{"compound": "Mg3La4Ge", "space_group": "P4/mmm", "system": "(110) surface, 5.6 Å film", "method": "r²SCAN", "mean distance to the nearest neighbour [Å]": 3.181, "distance between the film's outermost nuclei [Å]": 3.773, "shortest distance between two atoms [Å]": 3.063}
{"compound": "V2GaC MAX phase", "system": "(10-10) facet, 7.5 Å slab", "method": "r²SCAN", "mean distance to the nearest neighbour [Å]": 2.143, "distance between the film's outermost nuclei [Å]": 6.764, "shortest distance between two atoms [Å]": 1.956}
{"compound": "rhombohedral InSbSe2", "space_group": "#166", "system": "(10-10) facet, 9.6 Å slab", "method": "GGA-PBEsol", "mean distance to the nearest neighbour [Å]": 2.743, "distance between the film's outermost nuclei [Å]": 8.567, "shortest distance between two atoms [Å]": 2.617}
{"compound": "hexagonal TiPdAl", "space_group": "#194", "system": "(10-10) facet, 15.4 Å slab", "method": "r²SCAN", "mean distance to the nearest neighbour [Å]": 2.554, "distance between the film's outermost nuclei [Å]": 14.16, "shortest distance between two atoms [Å]": 2.441}
{"compound": "orthorhombic Sr2AgZn", "space_group": "#38", "system": "(0 1 0) facet, 6.8 Å slab", "method": "r²SCAN", "mean distance to the nearest neighbour [Å]": 3.002, "distance between the film's outermost nuclei [Å]": 4.487, "shortest distance between two atoms [Å]": 2.663}
{"compound": "IrAl3", "space_group": "Cmcm", "system": "(001) surface, 12.7 Å film", "method": "r²SCAN", "mean distance to the nearest neighbour [Å]": 2.548, "distance between the film's outermost nuclei [Å]": 12.06, "shortest distance between two atoms [Å]": 2.526}
{"compound": "rhombohedral Ti3VCN3", "space_group": "#160", "system": "(11-20) facet, 7.4 Å slab", "method": "r²SCAN", "mean distance to the nearest neighbour [Å]": 1.980, "distance between the film's outermost nuclei [Å]": 6.021, "shortest distance between two atoms [Å]": 1.891}
{"compound": "Hf2IrPd", "system": "(001) film, about 9 Å thick (on the ordered crystal's own axes), with Co for the outermost Ir", "method": "GGA-PBEsol", "mean distance to the nearest neighbour [Å]": 2.597, "height between the outermost atoms [Å]": 6.553, "distance from a replaced site to the nearest atom of the rest of the film [Å]": 2.515}